DFT results

the reaction Ru(CH2CHCHCH2)(PhEt)* → Ru(CH2CHCHCH2)* + PhEt* on Ru(10-15) precovered with 5.9 CO per nm² (1.69 nm² cell, PhEt: ethylbenzene) was studied in harmonic transition-state theory on optB88-vdW//rev-vdW-DF2 (remark: the same calculation in rev-vdW-DF2 missed its lab check on clean surfaces' barriers; any barrier to entering the layer is left out; the saddle is mainly another motion than the bond's breaking; may be too fast, as any rise to the separated fragments isn't counted), where its log₁₀ of the reaction probability per gas-surface collision at 300 °C, without blocking by the layer equals 0.0.
the reaction Ir(acac)(CO)2* → Ir(CO)2* + acac* on Ir(111) precovered with 11.2 Al per nm² (1.61 nm² cell, acac: acetylacetonate) was studied in harmonic transition-state theory on rev-vdW-DF2 (remark: this method missed its lab check on clean surfaces' barriers; the surface itself rearranges; the layer rearranges into a higher form than its reference, and a lower one may exist; the search may have missed a lower arrangement of the layer; no saddle was found on the path; may be too fast, as any rise to the separated fragments isn't counted), where its base-10 logarithm of the reactive sticking coefficient at 300 °C equals 0.0.
the elementary step Mo((CH₃)₃CN)2Cl₂* → Mo(CH₃C(CH₂)(CH₃)N)((CH₃)₃CN)Cl₂* + H* on an Zn-precovered (14.3 nm⁻²) Mo(110) slab (1.75 nm² surface supercell) was studied in harmonic transition-state theory on optB88-vdW//rev-vdW-DF2 (remark: the same calculation in rev-vdW-DF2 missed its lab check on clean surfaces' barriers; may be too fast, as any rise to the separated fragments isn't counted), where its base-10 logarithm of the reactive sticking coefficient at 300 °C equals -7.2.
Within harmonic transition-state theory on RPBE//rev-vdW-DF2, the reaction HI* → H* + I* on Rh(111) precovered with 1.9 (EtCp) per nm² (1.57 nm² surface supercell) (remark: any barrier to entering the layer is left out; the saddle is mainly another motion than the bond's breaking) is found to have a log₁₀ of the reaction probability per gas-surface collision at 300 °C, without blocking by the layer of -4.6.